Calculated properties

## α-cristobalite SiO2(101) surface with 4.9 single silanol groups per nm², band of the bend of CH bonded to two C and Hf (mixed with the C-C stretch of CH bonded to two C and Hf; the highest in wavenumber of 5 such; 2 modes per cell) at the reacting site after the step O-Hf(C5H5)(NMe2)(OH)* + H2O → O-Hf(C5H5)(OH)2* + HNMe2 (earlier: HfCp(NMe2)3 binds at O-H and loses NMe2 as HNMe2, then H2O replaces the grafted group's NMe2 with OH, releasing HNMe2), slab model with a cell area of 1.6 nm²
rev-vdW-DF2 results
remark: such values missed their lab check in r2SCAN+rVV10; the product may have lower forms
intensity-weighted average harmonic wavenumber: 1425 cm-1